DFT results

Calculations on tetragonal CaCoLa2Sr (space group #123) with DFT-r2SCAN yield a formation energy per atom of 0.1 eV atom⁻¹.